When a pair made of H in an interstitial position and H in an interstitial position in CuAu-type In0.5Ga0.5As (In/Ga ordered on alternating (001) planes (real alloy mostly random), charge state 0, Cs symmetry) is calculated with RPBE at r²SCAN's lattice, the H-H bond distance at the defect in a 64-site cell with one k-point is 0.756 Å.